α-Al2O3 (R-3c), F on O's site next to a vacancy of Al, charge 0, spin 1, about C1 symmetry, nucleus: Al with 6 O at 1.82 to 1.99 Å, 1.93 Å from the atom with the most spin by r²SCAN on HSE06 geometries -> ²⁷Al nuclear quadrupole coupling constant (NQCC) 3.15 MHz, local spin population from Voronoi analysis -0.005 electrons